DFT results

PBEsol run on Ba4Pt [Pm-3m] finished: calculated VBM–CBM gap = 0.00 eV
AM05 run on Al2Si2AsP [Cm] finished: mean atomic volume = 21.3 Å³ per atom